Simulation summary

compound  space group  case  theory  remark  result
Ca2Pd2Cu(100) slab  No. 71  8.5 Å film  rev-vdW-DF2  -  density of states N(E) averaged over approximately EF ± 0.2 eV 0.344 states/eV per atom
keatite (SiO2)  -  silicon-site gallium (site 1 of 2), 1 in 12  revTPSS  doubtful: it includes the strain energy of another functional's geometry  substitutional energy 5.9 eV